Calculated properties

* ordered ZrS₁.₇₅Se₀.₂₅ (space group R3m): DFT (PBE) electron effective mass m* 0.29 m0
* MgPbSSe (space group R3m): PET-OMAD-S (machine-learned potential) softest optical mode frequency at q = 0 (negative if unstable) 72.19 cm^-1
* ordered In₀.₅Ga₀.₅N (space group P3m1), (11-20) plane strained biaxially by +3%, remaining dimensions unchanged: r2SCAN meta-GGA directionally averaged hole effective mass (harmonic mean) 0.131 m0, energy relative to the unstrained structure 26.60 meV per atom, direction-averaged in-plane stress σ_ip (positive for tension) 10.13 GPa
* hexagonal-diamond Ge, (0001) biaxial strain, ε = +0.75%: HSE06 hybrid DFT computed E_g (direct) 0.240 eV
* TiV₂NbO₈ (space group Cmmm), (001) biaxial strain, ε = -1%: DFT (PBEsol) maximum distance from V to its first-shell neighbors 1.975 angstrom, (001) out-of-plane strain 0.746 %
* ZnSn₃O₄ (space group P4mm), under 3 GPa pressure: rVV10 electron effective mass m* 0.51 m0
* corundum-type Ga₂O₃, (11-20) biaxial strain, ε = -1.5%: HSE06@PBE computed E_g (direct) 4.284 eV [measured: unstrained Ga2O3 (α (corundum), R-3c): smallest direct gap = 5.3 eV]
* Sr₂TiSnO₆ (space group Amm2): DFT (PBE) E_form -2.62 eV per atom
* MgNiCr3O8 (space group P21): r2SCAN meta-GGA total magnetic moment per atom 0.31 μB/atom
* MoReC₂Se₂ (space group P2/m): DFT-LDA DOS near E_F (about ±0.2 eV) 0.380 states/eV per atom
* TiTa₂NbC₄ (space group P2/m), (001) biaxial strain, ε = +1.5%: RPBE DOS near E_F (about ±0.2 eV) 0.353 states/eV per atom
* WSeO₆ (space group P4/mmm): DFT (PBE) (remark: doubtful: it includes the strain energy of another functional's geometry) E_form -0.92 eV per atom
* CdFeTe₂ (space group P-4m2), (001) biaxial strain, ε = +3%: MACE-MPA-0 (machine-learned potential) volume 33.0 Å³/atom
* ordered MoAs₀.₅P₀.₅ (space group P-6m2): DFT (PBEsol) incompressibility 219 GPa
* antiperovskite Na₃OCl: DFT-LDA electron effective mass m* 0.35 m0
* SnSi3Ge4 (space group P-43m): DFT-LDA unit-cell edge length a 5.641 angstrom, density 4.565 g/cc, average nearest-neighbour interatomic distance 2.427 angstrom